Calculations on the recoil ejection of Hf from the surface of a-HfO2 carrying 6.7 OH nm⁻², 3.3 nm⁻² of which were then replaced by Br (Hf launched straight out along the surface normal, 5×Hf-O + 2×Hf-Br bonds, 3.55 Å under the highest atom, A = 1.19 nm², T = 0 K) with r2SCAN+rVV10 on r2SCAN geometries (remark: not checked against measurements; a learned potential made the glass) yield an unrelaxed removal energy of neutral Hf (all atoms fixed) of 23.93 eV.
With PBEsol on r2SCAN geometries, we obtain for the recoil ejection of Si from the surface of OH/H co-terminated Si(100)-(2×1), one of each per dimer, OH aligned on one side of the row (outward normal kick, Si site with 4 Si-Si bonds to the surface, 3.26 Å down from the uppermost atom, 1.18 nm² surface cell at 0 K) (remark: the same calculation in r2SCAN missed its lab check on differences between elements' cohesive energies) an unrelaxed removal energy of neutral Si (all atoms fixed) of 9.13 eV.
With PBEsol on r2SCAN geometries, we obtain for the recoil ejection of F from the surface of clean Mo(100) surface after addition of 10.1 F/nm² (outermost F atom with 2 F-Mo bonds to the surface, recoil along the outward surface normal, 0.79 nm² cell, 0 K) (remark: the same calculation in r2SCAN missed its lab check on differences between elements' cohesive energies) an unrelaxed removal energy of neutral F (all atoms fixed) of 5.74 eV.